Computed values

Within HSE06 ΔSCF on r²SCAN geometries, a missing C atom next to Si-site Ge in 4H-SiC (4H polytype, charge 0, on the C site with 4 Si at 1.89 Å and the Si site with 4 C at 1.89 to 1.90 Å, atom: Ge with 3 C at 1.96 to 2.10 Å, part of the defect) (remark: such values missed their lab check) is found to have a core-level Ge 2p binding-energy shift (relative to Ge on Si's site at charge 0) of -0.43 eV. Within HSE06 ΔSCF, a Ge atom (bonded to 2 Si at 2.41 Å and 1 Ge at 2.58 Å; 2.1 Å from the defect's centre; 0.6 Å into the Si0.5Ge0.5 from the interface) at a Ge vacancy (charge 0; 2.1 Å into the Si0.5Ge0.5 from the interface) in a stack of pseudomorphic Si0.5Ge0.5 on Si(001) (remark: atoms' shifts narrowly missed their lab check; one small model of the interface) is found to have a core-level Ge 2p binding-energy shift (relative to the same atom without the defect) of -0.11 eV. Au on Ge's site in diamond-cubic Ge (Fd-3m) (at the measured lattice, charge -1, atom: Ge with 3 Ge at 2.42 to 2.45 Å and 1 Au at 2.43 Å, 2.4 Å from the defect) was studied in r²SCAN ΔSCF (remark: such values missed their lab check; the ground state's spin is unsure; one k-point can split like atoms by about 0.3 eV), where its core-level Ge 2p binding-energy shift (relative to the perfect crystal) equals -0.76 eV, its initial-state part of the Ge 2p shift (relative to the perfect crystal) equals -0.71 eV and its final-state (screening) part of the Ge 2p shift (relative to the perfect crystal) equals -0.05 eV. Within PBEsol ΔSCF on r²SCAN geometries, a missing O atom next to O-site F in quartz-type GeO2 (charge +1, atom: Ge with 3 O at 1.74 to 2.04 Å and 1 Ge at 2.48 Å, part of the defect) (remark: such values missed their lab check) is found to have a core-level Ge 2p binding-energy shift (relative to the perfect crystal) of 0.89 eV.